Calculated properties

According to r2SCAN, Zn2Mg3Sr in No. 191 has a density ρ of 3.40 g cm⁻³, an E_compound − E_competing phases of 23 meV atom⁻¹, an atomisation energy per atom of 1.78 eV/atom and a D(EF) of 0.59 per eV per atom.
At the HSE06 level, InAsS3 in No. 36 shows a calculated Eg (direct) of 2.06 eV.
According to r2SCAN+U+rVV10 with independent particles and r2SCAN+U+rVV10's gap, where absorption reaches 1 per μm, CuCaO2 in No. 63 (remark: by direct transitions alone, 0.10 eV above the indirect gap) has an absorption onset (α = 1 μm⁻¹) of 2.04 eV.
According to r2SCAN, a (0001)-oriented surface of InZn2 in No. 194 has a WF of 4.15 eV.